DFT results

Within GW (G0W0@PBE), tetragonal Zn2STe [P-4m2] is found to have a calculated min. direct gap of 1.566 eV. Within HSEsol, tetragonal AgBiO2 [P4mm] is found to have a calculated min. direct gap of 1.441 eV. monoclinic Pb7S5Te2 [C2/m] (+1.5% strain along the [010] axis, no transverse cell relaxation) was studied in LDA, where its calculated min. direct gap equals 0.249 eV. Within LDA, Sc3GaO6 [R3] is found to have a calculated min. direct gap of 4.403 eV.